With DFT (r2SCAN), we obtain for BiSbS3 (C2/m, #12) (remark: doubtful: it includes the strain energy of another functional's geometry) a formation enthalpy of -0.32 eV atom⁻¹.

With DFT (r2SCAN), we obtain for a neutral As-on-N antisite in Ca2La4As3N2 (I4/mmm) (33-atom cell) an average outward displacement of the defect's nearest neighbors of 0.251 Å and a largest host-atom relaxation distance of 0.646 Å.

With DFT (r2SCAN), we obtain for neutral Cu_Al in Ni3CuAl4 (Im-3m, #229) (simulation box of 32 atoms) a density of states within about 0.4 eV of the Fermi energy of 0.362 states/eV per atom.

With DFT (r2SCAN), we obtain for Ge_Tl in Li3Tl (Fm-3m, #225) (1 out of 8) a lattice parameter along the a axis of 6.583 Å, a doped-site bond distance d_avg, averaged over the 8 nearest neighbours of 2.703 Å and a per-atom volume change ΔV/V_0 of -2.542 %.

With DFT-PBEsol, we obtain for the (010) surface of FeSeO (P21/c) (5.2 Å film) a mean nearest-neighbour distance of 1.973 Å, a slab thickness between the outermost nuclei of 4.756 Å and a shortest nearest-neighbor distance of 1.831 Å.

With DFT-PBEsol, we obtain for Sc3In2Al2N7 (R-3m) (remark: doubtful) a static k value of 36.8.

With DFT-PBEsol, we obtain for Er_Y in 2H delafossite YCuO2 (1 out of 8) a total spin magnetic moment of the cell of 3 Bohr magnetons and a maximum local spin moment of 2.804 Bohr magnetons.

With HISS, we obtain for Zn2SnAs3(0 1 0) surface (Cc, #9) (film 18.3 angstroms in thickness) a theoretical VBM–CBM gap of 0.00 eV.

With HISS, we obtain for the (101) surface of SrZn2P2 (I4/mmm) (11.2 Å film) an electron affinity (EA) of 3.37 eV.

Calculations on Ti2FeCoSb2 (P-4m2, #115) with DFT (r2SCAN) yield a lattice parameter along the a axis of 4.179 Å and a unit-cell parameter c of 5.917 Å.

Calculations on a sheet of InSnTe (R-3m) (1 layer) with SG4 yield an electron affinity (EA) of 4.29 eV.

With DFT (r2SCAN), we obtain for W6Ni7(10-11) surface (R-3m, #166) (film 8.0 angstroms in thickness) a theoretical VBM–CBM gap of 0.00 eV.